{"formula": "Al substituting for Ti at the (131) twin boundary in C54 TiSi2", "case": "one solute atom per 0.73 nm², with a the shortest axis and c the longest", "xc": "RPBE", "remark": "not checked against measurements", "solute segregation energy to the energetically preferred site from a substitutional site in bulk TiSi2 (negative if bound) [eV]": -0.59}